With DFT-LDA, we obtain for GeSi4C4Sn (space group P3m1) a mean density of states in a window of roughly ±0.2 eV centred on EF of 0.142 states/eV per atom.

With DFT (PBE), we obtain for PtNi3Si4 (space group Pm) (pressurized to 5 GPa) a volume of 12.7 Å^3/atom.

Calculations on Sr2RhO2S2 (space group Imm2) ((001) biaxial strain, ε = +1%) with DFT (PBE) yield a volume of 19.0 Å^3/atom.

Calculations on TaMo2ReS8 (space group Pmm2) with PET-OMAD-S+D3(BJ) (machine-learned potential) yield a volume of 16.5 Å^3/atom.

With DFT (PBEsol), we obtain for Ru4CoNiAl6 (space group Cmmm) a maximum distance from Ni to its first-shell neighbors of 2.993 Å.

With DFT (PBE), we obtain for RuIr2NbO8 (space group Cmm2) a net magnetization of 0.05 μB/atom.

Calculations on Li2GaBC2 (space group P-6m2) with DFT-LDA (remark: doubtful: it includes the strain energy of another functional's geometry) yield a formation energy per atom of 0.37 eV/atom.

Calculations on InPbSi (space group P63/mmc) (pressurized to 0.5 GPa) with DFT-LDA yield a mean density of states in a window of roughly ±0.2 eV centred on EF of 0.398 states/eV per atom.

With DFT (PBE), we obtain for Fe2CoPt (space group P2/m) a volume of 12.8 Å^3/atom.

Calculations on CsGeI2Br (space group Fmmm) with DFT-LDA (remark: doubtful: it includes the strain energy of another functional's geometry) yield an energy difference ΔE with respect to the Pmmm ordered configuration of 13.46 meV atom⁻¹.

Calculations on Hf2TiCN2 (space group Imm2) with PET-OMAD-S (machine-learned potential) yield a G_Hill of 167.1 GPa, a polycrystalline Young's modulus (Hill) of 406.5 GPa, a Hill-averaged Poisson ratio of 0.216, a longitudinal sound speed in the polycrystalline material of 6.421 km/s, an isotropic aggregate VS of 3.865 km/s and an elastic Debye temperature θD of 572.1 K.

Calculations on GaB4N5 (space group R3m) with PET-MAD-S 1.6 (machine-learned potential) yield a bulk elastic modulus of 306 GPa.